According to VASP (PBEsol, Makov-Payne), threefold vacancy beside Si and Zr in polar HfO2 at Δμ(O) = −1.5 eV has a relaxation energy for the first trapped electron of 1.21 eV, an optical depth of the first trapped electron of 2.59 eV, a U value of the defect of -0.454 eV and an Eb of 1.07 eV.